Calculated properties

compound & symmetry & system & theory & remark & ionization energy [eV] \\
\hline
tetragonal Ga₂SiS & I4̄2d & (110)-oriented surface, 9.8 Å slab & BEEF-vdW & - & 5.4 \\
orthorhombic BaYAgSe₃ & Cmcm & (110)-oriented surface, 8.1 Å slab & vdW-DF3-opt2 & - & 5.0 \\
orthorhombic CdHg₄STe₄ & Imm2 & (100)-oriented surface, 4.5 Å slab & r²SCAN & - & 5.4 \\
tetragonal Rb₄OBr₂ & I4/mmm & (100)-oriented surface, 10.8 Å slab & GGA-PBEsol & - & 2.4 \\
MoSeTe & Imm2 & sheet, 1 layer & rVV10 & - & 5.2 \\
HfSTe & - & Ti substituting for Hf (12-fold site) in a sheet, 1 in 12 & HISS & doubtful & 5.3 \\
ThIrBi & F-43m & (110) surface, 9.6 Å film & HSE06 & - & 3.7 \\
trigonal Mg₂CdHgSe₄ & P3m1 & (112̄0)-oriented surface, 6.4 Å slab & r²SCAN & - & 6.0 \\
orthorhombic K₃NbO₂S₂ & Fmm2 & (110)-oriented surface, 17.2 Å slab & MS-PBEl & - & 5.3 \\
monoclinic LiTlHgTe₂ & C2/m & (110)-oriented surface, 8.6 Å slab & r²SCAN & - & 5.1 \\
orthorhombic LaI₃ & Cmcm & 2D form, 2 ML & HSE06+D3(BJ) & - & 6.6 \\
Rb2KOCl & Cmcm & (100) surface, 4.1 Å film & r2SCAN+D4 & - & 1.8 \\
Sr5N2S2 & C2/m & (010) surface, 7.3 Å film & HISS & - & 3.5 \\
monoclinic CsAsF₄ & C2 & (100)-oriented surface, 15.2 Å slab & r2SCAN-L & - & 6.8 \\
ScAgSe2 & P-3m1 & (10-10) surface, 10.0 Å film & MVS & - & 5.8 \\
Mg2BrI3 & Pm & sheet, 1 layer & rVV10 & - & 6.4 \\
Ag2SnSSe2 & Cmc21 & (010) surface, 10.9 Å film & r²SCAN & - & 5.7 \\
monoclinic HfSnS₄ & C2/c & 2D form, 2 ML & r2SCAN+rVV10 & - & 7.0 \\
Li₂WO₄-IV & C2/c & (001)-oriented surface, 12.5 Å slab & vdW-DF-C09 & - & 7.1 \\
trigonal EuCd₂Sb₂ & P3̄m1 & (0001)-oriented surface, 7.4 Å slab & HSE06 & - & 4.2 \\
monoclinic RbHgF₂Br & P2₁/m & (010)-oriented surface, 7.3 Å slab & LDA & - & 6.6 \\
tetragonal BaSr₂Sc₂O₆ & I4/mmm & (101)-oriented surface, 12.0 Å slab & SCAN+rVV10 & - & 4.6 \\
Mg₂TaN₃ & - & (100) thin film, ~10 Å slab cut parallel to {11-20} of the hexagonal parent structure, with Cd occupying the outermost Mg sites & TM & - & 5.1 \\
rocksalt PbPo & - & (001)-oriented surface, 6.6 Å slab & LAK & - & 4.3 \\
antiferroelectric KCN & - & (001)-oriented surface, 10.5 Å slab & GGA-PBEsol & - & 6.3 \\
Rb5Au3O2 & Pbam & (100) surface, 7.3 Å film & HSE06 & - & 3.4 \\
rhombohedral CsBr₃ & R3̄m & (112̄0)-oriented surface, 6.4 Å slab & GGA-PBEsol & - & 6.5 \\
RaCd2As2 & P-3m1 & (11-20) surface, 9.1 Å film & r²SCAN & - & 3.8 \\
hexagonal NaBeSb & P6₃/mmc & (112̄0)-oriented surface, 6.2 Å slab & GGA-PBEsol & - & 4.4 \\
Sb2S2Te & R3m & sheet, 2 layers & r²SCAN & doubtful & 4.4 \\
tetragonal Li₂BaGeO₄ & I4̄2m & (100)-oriented surface, 10.8 Å slab & HSE06 & - & 6.8 \\
AlB₂N₃ & - & O_N in a sheet, dopant: O, 16.7% & r2SCAN+D3(BJ)-ATM & doubtful & 4.1 \\